Simulation summary

DFT (r2SCAN) run on γ-Nb5Si3 finished: highest vibration at Γ, without the longitudinal shift = 437 cm⁻¹
DFT (r2SCAN) run on Ni3B in Pnma finished: highest vibration at Γ, without the longitudinal shift = 653 cm⁻¹